Computed values

trigonal In2Al4P3Sb3 (P3m1), (0001) biaxial strain, ε = -3%
functional: GGA-PBEsol
volume: 25.1 Å³ per atom

tetragonal TiPtAl2 (P4/mmm)
functional: MACE-MPA-0 (machine-learned potential)
energy of formation: -0.69 eV per atom

cubic V4N (Pm-3m)
functional: GGA-PBEsol
remark: without LO-TO splitting
top optical phonon: 731 cm⁻¹

chalcopyrite CdSiAs2
functional: PET-MAD-S 1.6 (machine-learned potential)
elastic constant C44: 45.91 GPa
Poisson's ratio (Hill average): 0.274
longitudinal speed of sound in a polycrystal: 4.660 km/s
transverse speed of sound in a polycrystal: 2.600 km/s
elastic Debye temperature: 298.9 K